First-principles data

r²SCAN predicts that trigonal AgTe2Y (P3m1) has a net magnetic moment of 0.00 μB per atom.
VASP (PBEsol with hybrid band edges) predicts that Ge co-doped with Ga (10^19.95 cm⁻³) and As (10^19.3 cm⁻³) and grown at 650 °C has a log10 of the holes per cm³ of 19.84, a log10 of the solubility per cm³ of 20.47 and a supersaturation of -0.107 eV.
r²SCAN gives CaCu5-type Cu5Y a net magnetic moment of 0.00 μB per atom.
r²SCAN predicts that monoclinic Br4Rb2Sr (C2) has a formation energy of -2.17 eV per atom.
Our DFT code (PBE) predicts that the Σ5(210) grain boundary in tantalum with co-segregated boron and beryllium has a boundary energy of -0.950 J/m², an embrittling potency of -0.795 eV per solute and a boundary expansion of 0.855 Å.
VASP (LDA) gives 30 nm of Ge with 1×10²⁰ cm⁻³ Ga on 1×10¹⁷ cm⁻³ P, after 0.3 s at 750 °C an active dopant at the surface of 9.99 10¹⁹ cm⁻³.
Our DFT code (r2SCAN) gives InSe with 10% GaSe, doped with 10^17.6 cm⁻³ Cd, grown at 650 °C with anion share 0.9 and 10^0 bar of hydrogen (remark: in holes, at the solubility limit) a log10 of the doping limit per cm³ of 17.59.
r2SCAN+rVV10 gives monoclinic In2Lu5Te8 (P2/m) a formation energy of -1.26 eV per atom.